DFT results

Crystal	System	Theory	Substitutional energy [eV]
ordered BiSbS1.5Se1.5	substitutional tin on the antimony site (6-fold site) in a sheet, sublattice concentration 1/12	MACE-MPA-0 (machine-learned potential)	-0.27